Calculated properties

sliding vdW heterobilayer (top layer MgBr2, bottom layer SnSe2, 0° twist, initial stacking AbC AbC, final stacking AbC BcA), stacking sequence read from the bottom up, capital letters denote anions, lattice-matched by strain by r2SCAN+rVV10 (remark: not checked against measurements) → ΔE_slide out of AbC AbC stacking 13.23 meV per unit cell, sliding barrier per unit area out of AbC AbC stacking 1.048 meV/Å^2, barrier to interlayer sliding from the AbC BcA stacking order 10.60 meV per unit cell, peak interlayer shear stress out of AbC AbC stacking 230 MPa
α-In2Se3-prototype In2S3 bilayer (top layer fourfold side down, bottom layer fourfold side up) sliding from AcBbA BcCaB to AcBbA CaAbC, under +4% biaxial strain, stacking listed bottom to top, anions in uppercase by r2SCAN+rVV10 (remark: not checked against measurements; a change to the β form may be easier than sliding) → sliding barrier ΔE 28.97 meV per unit cell, sliding barrier per area ΔE/A 2.068 meV/Å^2
antiparallel bilayer HfS2 sliding from AbC AcB to AbC BaC stacking, out-of-plane pressure of 8 GPa, stacking labeled bottom to top, anions in uppercase by rev-vdW-DF2 (remark: not checked against measurements; this method probably binds layers somewhat too strongly) → sliding barrier ΔE 54.37 meV per unit cell, sliding barrier per area ΔE/A 4.798 meV/Å^2
parallel-aligned WS2 bilayer undergoing in-plane interlayer translation from AbA BcB to AbA CaC registry, out-of-plane pressure of 2 GPa, stacking labeled bottom to top, anions in uppercase by rev-vdW-DF2 (remark: not checked against measurements; this method probably binds layers somewhat too strongly) → sliding barrier ΔE 27.05 meV per unit cell, sliding barrier per area ΔE/A 3.108 meV/Å^2